Calculated properties

| compound | case | theory | remark | result |
|---|---|---|---|---|
| the reaction MoO2Br* → MoO2* + Br* on Mo(110) | - | harmonic transition-state theory on RPBE//rev-vdW-DF2 | an earlier saddle may be higher | base-10 logarithm of the forward reaction rate constant in s⁻¹ at 200 °C 10.0; base-10 logarithm of the forward reaction rate constant in s⁻¹ at 300 °C 10.4; base-10 logarithm of the forward reaction rate constant in s⁻¹ at 400 °C 10.7; log10 of the reverse rate constant in s⁻¹ at 300 °C, per site at unit coverages 6.8 |
| formation of EtCp_ads and H_ads from EtCpH_ads on the Rh(111) slab | EtCpH: 1-ethylcyclopentadiene | harmonic transition-state theory on r2SCAN+rVV10//rev-vdW-DF2 | the same calculation in rev-vdW-DF2 missed its lab check on barriers; the slab's lower magnetic state isn't used | base-10 logarithm of the forward reaction rate constant in s⁻¹ at 200 °C 11.5; base-10 logarithm of the forward reaction rate constant in s⁻¹ at 300 °C 11.9; base-10 logarithm of the forward reaction rate constant in s⁻¹ at 400 °C 12.1; log10 of the reverse rate constant in s⁻¹ at 300 °C, per site at unit coverages 4.5; reactive sticking coefficient at 300 °C (log10) 0.0 |
| surface reaction BN(ads) → B(ads) + N(ads) on Si-terminated t-WSi2(112), t = tetragonal | - | harmonic transition-state theory on optB88-vdW//rev-vdW-DF2 | the same calculation in rev-vdW-DF2 missed its lab check on barriers; the surface itself rearranges | base-10 logarithm of the forward reaction rate constant in s⁻¹ at 200 °C -1.0; base-10 logarithm of the forward reaction rate constant in s⁻¹ at 300 °C 1.5; base-10 logarithm of the forward reaction rate constant in s⁻¹ at 400 °C 3.2 |
| loss of one Cl atom from adsorbed SiHCl3 to the Ir(111) surface, leaving SiHCl2* and Cl* | - | harmonic transition-state theory on r2SCAN+rVV10//rev-vdW-DF2 | the same calculation in rev-vdW-DF2 missed its lab check on barriers; it probably has a faster way to split; the saddle is mainly another motion than the bond's breaking | base-10 logarithm of the forward reaction rate constant in s⁻¹ at 200 °C 7.1; base-10 logarithm of the forward reaction rate constant in s⁻¹ at 300 °C 7.9; base-10 logarithm of the forward reaction rate constant in s⁻¹ at 400 °C 8.5; log10 of the reverse rate constant in s⁻¹ at 300 °C, per site at unit coverages -5.7; reactive sticking coefficient at 300 °C (log10) -2.8 |
| reaction Ru(cyclo[CH2CHCHCHCHCH])* → Ru* + cyclo[CH2CHCHCHCHCH]* on Ru(0001) precovered with 9.8 O per nm² | periodic surface cell of 1.02 square nanometres | harmonic transition-state theory on rev-vdW-DF2 | this method missed its lab check on clean surfaces' barriers; the barrier may be too high, as the path starts above the reactants' lowest state; the layer rearranges into a higher form than its reference, and a lower one may exist; DFT didn't follow the whole path | base-10 logarithm of the forward reaction rate constant in s⁻¹ at 200 °C -17.6; base-10 logarithm of the forward reaction rate constant in s⁻¹ at 300 °C -12.5; base-10 logarithm of the forward reaction rate constant in s⁻¹ at 400 °C -9.0 |
| AlH(CH3)2F + RhF5 → Rh(CH3)F5 + AlH(CH3)F reaction with all species adsorbed on Al/Rh-terminated RhAl(110) | - | harmonic transition-state theory on r2SCAN+rVV10//rev-vdW-DF2 | the same calculation in rev-vdW-DF2 missed its lab check on barriers; a pose with a barely broken bond is lower; only an estimate, as no saddle converged | log10 k_fwd (s⁻¹ per site, unit coverages) at 200 °C 2.5; log10 k_fwd (s⁻¹ per site, unit coverages) at 300 °C 4.2; log10 k_fwd (s⁻¹ per site, unit coverages) at 400 °C 5.4 |
| reaction Ti(N(CH3)2)(NH2)(Cp)* → Ti(NH2)(Cp)* + N(CH3)2* on N/Ti-terminated TiN(100) | - | harmonic transition-state theory on rev-vdW-DF2 | this method missed its lab check on barriers | base-10 logarithm of the forward reaction rate constant in s⁻¹ at 200 °C -3.0; base-10 logarithm of the forward reaction rate constant in s⁻¹ at 300 °C -0.2; base-10 logarithm of the forward reaction rate constant in s⁻¹ at 400 °C 1.8; log10 of the reverse rate constant in s⁻¹ at 300 °C, per site at unit coverages 6.7 |
| H2_ads + I_ads -> HI_ads + H_ads on t-MoSi2(112) (Si-terminated) | - | harmonic transition-state theory on RPBE//rev-vdW-DF2 | - | log10 k_fwd (s⁻¹ per site, unit coverages) at 200 °C 0.0; log10 k_fwd (s⁻¹ per site, unit coverages) at 300 °C 1.6; log10 k_fwd (s⁻¹ per site, unit coverages) at 400 °C 2.7; log10 of the reverse rate constant in s⁻¹ at 300 °C, per site at unit coverages 11.4 |